[phonons alone in r2SCAN, at 300 K] VCr3SiB4 [Imm2, no. 44], spin-orbit: if heavy: phonon-limited electrical resistivity at 300 K (r2SCAN, including any spin-orbit correction) = 29.56 μΩ cm, conduction-electron mean free path at 300 K calculated with r2SCAN plus any correction for spin-orbit interaction = 6.7 nm
[phonons alone in r2SCAN, at 300 K] Sc4N3 (scandium nitride) [Cmmm, no. 65], spin-orbit: if heavy: phonon-limited electrical resistivity at 300 K (r2SCAN, including any spin-orbit correction) = 24.55 μΩ cm, conduction-electron mean free path at 300 K calculated with r2SCAN plus any correction for spin-orbit interaction = 7.7 nm
[phonons alone in r2SCAN, at 300 K] Zr3Be2Ge2 (zirconium beryllium germanide) [Immm, no. 71], spin-orbit: if heavy: phonon-limited electrical resistivity at 300 K (r2SCAN, including any spin-orbit correction) = 19.61 μΩ cm, conduction-electron mean free path at 300 K calculated with r2SCAN plus any correction for spin-orbit interaction = 10.7 nm
[phonons alone in r2SCAN, at 300 K] Ca2BN2 [R-3m, no. 166], spin-orbit: if heavy: phonon-limited electrical resistivity at 300 K (r2SCAN, including any spin-orbit correction) = 29.60 μΩ cm, conduction-electron mean free path at 300 K calculated with r2SCAN plus any correction for spin-orbit interaction = 15.3 nm